DFT results

Mg8Pt2Ni (C2/m, #12), (110) slab, 4.3 Å thick film by r2SCAN => N(E) within ~0.2 eV of EF 0.509 states/eV per atom
MgY2Au (P4/mmm, #123), (110) slab, 10.4 Å thick film by mBEEF => N(E) within ~0.2 eV of EF 0.808 states/eV per atom
Ti2NbSi6 (C222, #21), (001) slab, 19.7 Å thick film by HSE06 => N(E) within ~0.2 eV of EF 0.337 states/eV per atom
Ti2V2Ir (I4/mmm, #139), (110) slab, 8.6 Å thick film by BLYP => N(E) within ~0.2 eV of EF 1.032 states/eV per atom
CaPtAl (Pbcm, #57), (010) slab, 3.8 Å thick film by BEEF-vdW => N(E) within ~0.2 eV of EF 0.680 states/eV per atom
SrMgPd (Pnma), (100) surface, 7.5 Å film by PBEsol => N(E) within ~0.2 eV of EF 0.413 states/eV per atom
Ti2Ni2GeSi (Pmc21), (010) surface, 14.0 Å film by BEEF-vdW => N(E) within ~0.2 eV of EF 0.683 states/eV per atom
NiCu5 (P-3m1) by PBEsol => N(E) within ~0.2 eV of EF 0.452 states/eV per atom, spin polarisation of the electronic states near the Fermi level -7.32 %, largest local spin magnetic moment μ_spin 0.185 μB
SrMg2Rh (Cmcm, #63), (001) slab, 16.0 Å thick film by r2SCAN => N(E) within ~0.2 eV of EF 0.461 states/eV per atom
SmCu2Sn2 (P4/nmm, #129), (100) slab, 6.6 Å thick film by PBEsol => N(E) within ~0.2 eV of EF 2.350 states/eV per atom, spin polarisation of the electronic states near the Fermi level 74.76 %, largest local spin magnetic moment μ_spin 5.714 μB
FeCo2Pt (P4mm, #99) by optB86b-vdW => N(E) within ~0.2 eV of EF 0.908 states/eV per atom, ⟨vF⟩ 3.262 10⁵ m/s, spin polarisation of the electronic states near the Fermi level -54.56 %, largest local spin magnetic moment μ_spin 2.657 μB
Au5Cu (Amm2), (010) surface, 4.3 Å film by r2SCAN (remark: doubtful) => N(E) within ~0.2 eV of EF 0.262 states/eV per atom